First-principles data

Within r2SCAN+rVV10, cubic Ir₃Ge₇ (110) on tetragonal InGaAs₂ (100) [zincblende (110)] is found to have a shortest interfacial contact distance of 2.45 Å and an interfacial dipole of 0.0692 eV.
Within r2SCAN+rVV10, P21/m ZrSe3(001) on P42/nmc ZrO2(100), fit 2 is found to have a W_sep of 0.573 J m⁻², a shortest interfacial contact distance of 3.04 Å and an interfacial dipole of -0.674 eV.
cubic tin telluride (110) on cubic strontium titanate (110) was studied in r2SCAN+rVV10, where its W_sep equals 0.460 J m⁻², its shortest interfacial contact distance equals 2.21 Å and its interfacial dipole equals 0.534 eV.
Within r2SCAN+rVV10, a gold (001) coating on Zr-terminated calcium zirconate (010) is found to have an interfacial distance of 2.19 Å.
cubic nickel monoaluminide (110) on orthorhombic Ag₃Sn (100) was studied in r2SCAN+rVV10, where its W_sep equals 2.07 J m⁻², its shortest interfacial contact distance equals 2.56 Å and its work function of NiAl minus that of Ag₃Sn equals 0.338 eV.
orthorhombic Ag₂BaSnSe₄ (001) on trigonal silica (011̄1) was studied in r2SCAN+rVV10, where its shortest interfacial contact distance equals 2.24 Å.
cubic cadmium sulfide (110) on rock-salt potassium hydride (110), fit 3 was studied in r2SCAN+rVV10, where its W_sep equals 1.17 J m⁻², its shortest interfacial contact distance equals 1.85 Å and its interfacial dipole equals 3.31 eV.
Within r2SCAN+rVV10, Fm-3m YSe(100) on Pnma Sr3SiO(100) (remark: this method failed a lab check: work of separation) is found to have a W_sep of 0.587 J m⁻².
Within r2SCAN+rVV10, F-43m GaSb(110) on P21/m HfS3(001), fit 2 is found to have a W_sep of 0.223 J m⁻², a shortest interfacial contact distance of 3.49 Å and an interfacial dipole of -0.181 eV.
Within r2SCAN+rVV10 with HSE06 band edges, the fcc gold (111)/triclinic calcium pyrovanadate (001) interface (remark: this method failed a lab check: a barrier's change between two metals on one substrate) is found to have an n-type Schottky barrier of 1.13 eV and a p-type Schottky barrier of 3.38 eV.
InLaO [P4/nmm] was studied in r2SCAN, where its K0 equals 57 GPa.
Within r2SCAN+rVV10 with HSE06 band edges, I4/mmm ZrH2(101) on Fdd2 Ba3P4(100), fit 3 (remark: this method failed a lab check: a barrier's change between two metals on one substrate) is found to have an n-type Schottky barrier of 0.313 eV and a p-type Schottky barrier of 0.758 eV.
cubic strontium titanate (100) on top of perovskite calcium stannate (010) was studied in r2SCAN+rVV10 with HSE06 band edges, where its VBO (SrTiO₃ relative to CaSnO₃) equals 0.660 eV and its CBO (SrTiO₃ relative to CaSnO₃) equals -0.213 eV.
the bcc vanadium (111)/rhombohedral IGZO (112̄0) interface was studied in r2SCAN+rVV10 with HSE06 band edges (remark: this method failed a lab check: a barrier's change between two metals on one substrate), where its n-type Schottky barrier equals -0.115 eV and its p-type Schottky barrier equals 3.10 eV.
Within r2SCAN+rVV10, cubic ruthenium aluminide (100) on rock-salt nickel oxide (100) is found to have a shortest interfacial contact distance of 1.86 Å and an interfacial dipole of 0.107 eV.
a calcium iodide/gallium(II) sulfide van der Waals heterostructure was studied in r2SCAN+rVV10, where its E_bind equals 9.47 meV Å⁻², its interlayer distance equals 3.66 Å and its interfacial dipole equals -0.0280 eV.